First-principles data

1. hafnium copper aluminum germanide Hf₃CuAl₃Ge₂ (P-62m, #189): DFT-r2SCAN N_5d(EF) of Hf in states/(eV·Hf atom) 0.28, N_3d(EF) of Cu in states/(eV·Cu atom) 0.024, N_3p(EF) of Al in states/(eV·Al atom) 0.041, N_4s(EF) of Ge in states/(eV·Ge atom) 0.003, N_4p(EF) of Ge in states/(eV·Ge atom) 0.020
2. palladium bismuth arsenide Pd₄BiAs₂ (P4₂/mnm, #136): DFT-r2SCAN N_4d(EF) of Pd in states/(eV·Pd atom) 0.24, N_6s(EF) of Bi in states/(eV·Bi atom) 0.007, N_6p(EF) of Bi in states/(eV·Bi atom) 0.34, N_4s(EF) of As in states/(eV·As atom) 0.038, N_4p(EF) of As in states/(eV·As atom) 0.38